{"compound": "RbTlF4 (rubidium thallium fluoride)", "space_group": "Pbcm, No. 57", "method": "r2SCAN", "remark": "has imaginary modes", "highest polar longitudinal frequency [cm-1]": 533}